Simulation summary

NbTiLaO6 (C2, no. 5) by r²SCAN → second-order elastic constant C11 182 GPa, second-order elastic constant C12 73.9 GPa, second-order elastic constant C13 99.9 GPa, second-order elastic constant C22 222 GPa, second-order elastic constant C23 128 GPa, second-order elastic constant C33 230 GPa
Cd2Si2AsP3 (C2, no. 5) by r²SCAN → second-order elastic constant C11 130 GPa, second-order elastic constant C12 61.9 GPa, second-order elastic constant C13 42.2 GPa, second-order elastic constant C22 121 GPa, second-order elastic constant C23 58.1 GPa, second-order elastic constant C33 138 GPa
BaNiIrO6 (P312) by r2SCAN+U and HSE06 → second-order elastic constant C11 195 GPa, second-order elastic constant C12 90.7 GPa, second-order elastic constant C13 65.8 GPa, second-order elastic constant C33 137 GPa, second-order elastic constant C44 35.3 GPa, second-order elastic constant C15 -15.9 GPa
TiCu4Se4 (I-42m, no. 121) by r²SCAN → second-order elastic constant C11 106 GPa, second-order elastic constant C12 47.6 GPa, second-order elastic constant C13 53.6 GPa, second-order elastic constant C33 103 GPa, second-order elastic constant C44 34.7 GPa, second-order elastic constant C66 42.1 GPa
La5Y3O12 (I212121) by r²SCAN → second-order elastic constant C11 180 GPa, second-order elastic constant C12 98.4 GPa, second-order elastic constant C13 100 GPa, second-order elastic constant C22 177 GPa, second-order elastic constant C23 99.1 GPa, second-order elastic constant C33 184 GPa
LiVO5Te (P212121, no. 19) by r²SCAN → second-order elastic constant C44 31.5 GPa, second-order elastic constant C55 41.4 GPa, second-order elastic constant C66 30.1 GPa
BiYCa2O6 (R3, no. 146) by r²SCAN → second-order elastic constant C15 -6.0 GPa
In2AlF9 (P321) by r²SCAN → second-order elastic constant C11 102 GPa, second-order elastic constant C12 9.5 GPa, second-order elastic constant C13 67.3 GPa, second-order elastic constant C33 130 GPa, second-order elastic constant C44 81.0 GPa, second-order elastic constant C14 -41.0 GPa
NbAu3Te2Se2 (Cmm2, no. 35) by r2SCAN+rVV10 and r2SCAN → second-order elastic constant C11 65.5 GPa, second-order elastic constant C12 25.6 GPa, second-order elastic constant C13 20.0 GPa, second-order elastic constant C22 61.3 GPa, second-order elastic constant C23 18.6 GPa, second-order elastic constant C33 65.2 GPa
Al11ZnLaO19 (P63mc, no. 186) by r²SCAN → second-order elastic constant C11 419 GPa, second-order elastic constant C12 167 GPa, second-order elastic constant C13 105 GPa, second-order elastic constant C33 329 GPa, second-order elastic constant C44 111 GPa
AlAg2BSe4 (I-4, no. 82) by r²SCAN → second-order elastic constant C16 0.0 GPa
CaSr2BaSb2O (I4mm, no. 107) by r2SCAN+rVV10 and r2SCAN → second-order elastic constant C11 86.8 GPa, second-order elastic constant C12 22.7 GPa, second-order elastic constant C13 23.3 GPa, second-order elastic constant C33 52.2 GPa, second-order elastic constant C44 21.3 GPa, second-order elastic constant C66 35.6 GPa